Within transition-state theory on rev-vdW-DF2//r²SCAN+rVV10, the reaction Ru(tmm)(CO)3 → Ru(tmm)(CO)2* + CO (Ru(tmm)(CO)3 = tricarbonyl(trimethylenemethane)ruthenium) at a full inhibitor layer of methanesulfonic acid (bound by MeSO3H + OH* → CH3SO3* + H2O; 3.4 per nm²), less one molecule per cell, on amorphous SiO2 with 4.1×10¹⁴ OH/cm² (lateral cell area 1.45 nm², under 10 Pa of gas) (remark: not checked against measurements; a product has no bond to the surface, and might desorb; one patch of a glass that a learned potential made; the slab has a lower form; with estimated vibrations) is found to have a lg(r_net / s⁻¹) per site, competing pathways excluded, T = 150 °C of -16.9, a lg(r_net / s⁻¹) per site, competing pathways excluded, T = 250 °C of -14.0 and a lg(r_net / s⁻¹) per site, competing pathways excluded, T = 350 °C of -12.0. Within transition-state theory on HSE06-D3(BJ)//r²SCAN+rVV10, the reaction [C2H3O2]* + Ru(EtCp)2 → EtCp* + [C2H3O2]Ru(EtCp)* (Ru(EtCp)2 = bis(ethylcyclopentadienyl)ruthenium) at a full inhibitor layer of acetic acid (bound by AcOH + OH* → C2H3O2* + H2O; 5.6 per nm²), less one molecule per cell, on OH-covered Cu2O(100) (5.6 bridging OH per nm²), a model for native Cu oxide (lateral cell area 1.43 nm², under 10 Pa of gas) (remark: not checked against measurements; from a constrained structure, not a true saddle; the constraint may raise the top; the product can fall back, so it assumes a further step that takes 1 s; with estimated vibrations) is found to have a lg(r_net / s⁻¹) per site, competing pathways excluded, T = 150 °C of -43.2, a lg(r_net / s⁻¹) per site, competing pathways excluded, T = 250 °C of -37.7 and a lg(r_net / s⁻¹) per site, competing pathways excluded, T = 350 °C of -34.0. Within transition-state theory on rev-vdW-DF2//r²SCAN+rVV10, the reaction Ru(EtCp)2 → C14H17Ru* + H* (by C-H scission; Ru(EtCp)2 = bis(ethylcyclopentadienyl)ruthenium) at a full inhibitor layer of butanethiol (bound by BuSH → C4H9* + S* + ½ H2; 2.7 per nm²) on bare tungsten(110) (lateral cell area 1.48 nm², under 10 Pa of gas) (remark: not checked against measurements; an unconfirmed saddle; assumes that the H is carried off; the inhibitors move aside, over an unknown barrier; with estimated vibrations) is found to have a lg(r_net / s⁻¹) per site, competing pathways excluded, T = 150 °C of -7.7, a lg(r_net / s⁻¹) per site, competing pathways excluded, T = 250 °C of -6.6 and a lg(r_net / s⁻¹) per site, competing pathways excluded, T = 350 °C of -5.8. Within transition-state theory on r²SCAN+rVV10, the reaction Hf(OtBu)4 → Hf(OtBu)3* + OtBu* (Hf(OtBu)4 = tetrakis(tert-butoxo)hafnium) at a full inhibitor layer of bis(dimethylamino)dimethylsilane (bound by SiMe2(NMe2)2 → SiC6H17N2* + ½ H2; 1.9 per nm²) on bare ruthenium(0001) (lateral cell area 1.57 nm², under 10 Pa of gas) (remark: not checked against measurements; from a constrained structure, not a true saddle; the final products' energy is unknown; the inhibitors move aside, over an unknown barrier; with estimated vibrations) is found to have a lg(r_net / s⁻¹) per site, competing pathways excluded, T = 150 °C of -43.3, a lg(r_net / s⁻¹) per site, competing pathways excluded, T = 250 °C of -36.0 and a lg(r_net / s⁻¹) per site, competing pathways excluded, T = 350 °C of -31.1. The reaction C5H13O2Si* + H* → C3H8 + C2H6O2Si* at a full inhibitor layer of trimethoxy(propyl)silane (bound by Si(nPr)(OMe)3 + H* → SiC5H13O2* + CH4O; 2.5 per nm²) on amorphous HfO2 with 6.7×10¹⁴ OH/cm² (in-plane cell area 1.19 nm²) was studied in transition-state theory on HSE06-D3(BJ)//r²SCAN+rVV10 (remark: r2SCAN+rVV10 missed its lab check on layers' densities and losses; one patch of a glass that a learned potential made; the loss may only thin the layer; with estimated vibrations), where its lg(r_net / s⁻¹) per site, competing pathways excluded, T = 150 °C equals -13.2, its lg(r_net / s⁻¹) per site, competing pathways excluded, T = 250 °C equals -7.9, its lg(r_net / s⁻¹) per site, competing pathways excluded, T = 350 °C equals -4.4 and its lg(r_net / s⁻¹) per site, competing pathways excluded, T = 450 °C equals -1.8. The reaction Ru(chd)(CO)3 → Ru(chd)(CO)2* + CO* (Ru(chd)(CO)3 = tricarbonyl(1,3-cyclohexadiene)ruthenium) at a full inhibitor layer of butanal (bound by butanal → C4H7O* + ½ H2; 5.6 per nm²), less one molecule per cell, on TiN (100), bare (lateral cell area 1.78 nm², under 10 Pa of gas) was studied in transition-state theory on r²SCAN+rVV10 (remark: not checked against measurements; its electronic state is in doubt; the product can fall back, so it assumes a further step that takes 1 s; with estimated vibrations), where its lg(r_net / s⁻¹) per site, competing pathways excluded, T = 150 °C equals -23.1, its lg(r_net / s⁻¹) per site, competing pathways excluded, T = 250 °C equals -21.6 and its lg(r_net / s⁻¹) per site, competing pathways excluded, T = 350 °C equals -20.6. Within transition-state theory on HSE06-D3(BJ)//r²SCAN+rVV10, the reaction N-H* + MoCl5 → N-MoCl4* + HCl at a full inhibitor layer of methanesulfonic acid (bound by MeSO3H + NH2* → CH3SO3* + NH3; 3.4 per nm²), less one molecule per cell, on amorphous Si3N4 with 4.3 NH2 and 4.3 NH per nm² (1.16 nm² cell, gas at 10 Pa) (remark: not checked against measurements; its edge-sharing tetrahedra may be unusually reactive; one patch of a glass that a learned potential made; the slab has a lower form; with estimated vibrations) is found to have a lg(r_net / s⁻¹) per site, competing pathways excluded, T = 250 °C of 1.7, a lg(r_net / s⁻¹) per site, competing pathways excluded, T = 400 °C of 1.8 and a lg(r_net / s⁻¹) per site, competing pathways excluded, T = 550 °C of 1.7. The reaction O-H* + Ru(EtCp)2 → O-Ru(EtCp)* + EtCpH (Ru(EtCp)2 = bis(ethylcyclopentadienyl)ruthenium) at a full inhibitor layer of bis(dimethylamino)dimethylsilane (bound by SiMe2(NMe2)2 + H* → SiC4H12N* + C2H7N; 3.1 per nm²) on amorphous Ta2O5 with 4.7×10¹⁴ OH/cm² (lateral cell area 1.27 nm², under 10 Pa of gas) was studied in transition-state theory on rev-vdW-DF2//r²SCAN+rVV10 (remark: not checked against measurements; from a constrained structure, not a true saddle; one patch of a glass that a learned potential made; the final products' energy is unknown; the slab has a lower form; with estimated vibrations), where its lg(r_net / s⁻¹) per site, competing pathways excluded, T = 150 °C equals -75.1, its lg(r_net / s⁻¹) per site, competing pathways excluded, T = 250 °C equals -61.2 and its lg(r_net / s⁻¹) per site, competing pathways excluded, T = 350 °C equals -51.7. The reaction Ru(EtCp)* + H2 → RuH* + EtCpH on a-TiO2 with chemisorbed Ru(EtCp) (OH: 4.1 nm⁻², bound through O, formed from Ru(EtCp)2 + O-H* with EtCpH released) (lateral cell area 1.46 nm², under 10 Pa of gas) was studied in transition-state theory on optB88-vdW//r²SCAN+rVV10 (remark: not checked against measurements; a lower path may exist; includes a rearrangement of the surface; one patch of a glass that a learned potential made; other bonds change too; the adsorbed molecule has a nearly broken bond; the saddle may be that of another motion; with estimated vibrations), where its lg(r_net / s⁻¹) per site, competing pathways excluded, T = 150 °C equals -42.3, its lg(r_net / s⁻¹) per site, competing pathways excluded, T = 250 °C equals -33.7, its lg(r_net / s⁻¹) per site, competing pathways excluded, T = 350 °C equals -27.9 and its lg(r_net / s⁻¹) per site, competing pathways excluded, T = 450 °C equals -23.7. The reaction Mo(C6H6)2 → Mo(C6H6)* + C6H6 at a full inhibitor layer of acetic acid (bound by AcOH + OH* → C2H3O2* + H2O; 5.4 per nm²) on amorphous Al2O3 with 7.2×10¹⁴ OH/cm² (lateral cell area 1.11 nm², under 10 Pa of gas) was studied in transition-state theory on HSE06-D3(BJ)//r²SCAN+rVV10 (remark: not checked against measurements; a structure isn't fully relaxed; from a constrained structure, not a true saddle; one patch of a glass that a learned potential made; the reference layer relaxed to a lower form; the separated products may be too high; the slab has a lower form; the true top may be higher; with estimated vibrations), where its lg(r_net / s⁻¹) per site, competing pathways excluded, T = 150 °C equals -43.4, its lg(r_net / s⁻¹) per site, competing pathways excluded, T = 250 °C equals -34.9 and its lg(r_net / s⁻¹) per site, competing pathways excluded, T = 350 °C equals -29.1. The reaction Ru(EtCp)2 → C14H17Ru* + H* (by C-H scission; Ru(EtCp)2 = bis(ethylcyclopentadienyl)ruthenium) on bare WC(0001), ending in W (lateral cell area 0.88 nm², under 10 Pa of gas) was studied in transition-state theory on r²SCAN+rVV10 (remark: this method missed its lab check on sticking probabilities; crowded by its periodic images; the adsorbed molecule has a nearly broken bond), where its lg(r_net / s⁻¹) per site, competing pathways excluded, T = 150 °C equals 4.2, its lg(r_net / s⁻¹) per site, competing pathways excluded, T = 250 °C equals 4.1, its lg(r_net / s⁻¹) per site, competing pathways excluded, T = 350 °C equals 4.1 and its lg(r_net / s⁻¹) per site, competing pathways excluded, T = 450 °C equals 4.1. Within transition-state theory on rev-vdW-DF2//r²SCAN+rVV10, the reaction O-H* + HfCp2Cl2 → O-Hf(C5H5)Cl2* + CpH (HfCp2Cl2 = dichlorobis(cyclopentadienyl)hafnium) on native oxide of tungsten, modeled as amorphous WO3 with 4.1 OH per nm² (lateral cell area 1.46 nm², under 10 Pa of gas) (remark: this method missed its lab check on sticking probabilities; a lower path may exist; one patch of a glass that a learned potential made; with estimated vibrations) is found to have a lg(r_net / s⁻¹) per site, competing pathways excluded, T = 150 °C of -6.4, a lg(r_net / s⁻¹) per site, competing pathways excluded, T = 250 °C of -5.6, a lg(r_net / s⁻¹) per site, competing pathways excluded, T = 350 °C of -5.1 and a lg(r_net / s⁻¹) per site, competing pathways excluded, T = 450 °C of -4.7.